Calculations on BeZn₂S₃ in Imm2 with PET-OMAD-S+D3(BJ) (machine-learned potential) yield a formation energy of -1.0 eV per atom.
With SevenNet-l3i5 (machine-learned potential), we obtain for YFeIrSi₂ in I4̄m2 a volume of 16 Å³ per atom.
Calculations on the (101̄1) facet of Li₃In₂ in R3̄m (thickness t = 11.7 Å) with PET-OMat-S (machine-learned potential) yield a surface energy of 0.7 J/m².
Calculations on a 2D sheet of Ga₂SeS in Pmn2₁ (layer count 2) with DFT (LDA) yield an ionization energy of 5.9 eV.
Calculations on Hf substituting for Ti in TiMnCu4Ga2 in P4/mmm (1 in 4) with DFT (r2SCAN) yield a lattice constant a of 4.233 Å, a lattice constant c of 5.943 Å, a mean distance from the doped site to its 14 nearest neighbours of 2.801 Å and a change in volume per atom of 1.326 %.
Calculations on the (001) facet of TiNbSb in P4/nmm (thickness t = 17.6 Å) with vdW-DF3-opt2 yield a work function of 4.1 eV.
Calculations on the (112̄0) facet of RbFeO₆I in P312 (thickness t = 10.1 Å) with vdW-DF-cx yield an ionization energy of 6.0 eV.
With MACE-MPA-0 (machine-learned potential), we obtain for a neutral Ni vacancy (next to 4 Ni and 6 Si) in PdNi7Ge2Si6 in Pm (32-atom cell, from the pure elements) a formation energy of 2.1 eV.